Calculated properties

Calculations on CsCl-type CsBr [Pm-3m] with PBE0 yield a formation energy of -1.9 eV per atom. As measured, it has a formation enthalpy of -97.64 kcal/mol (298 K).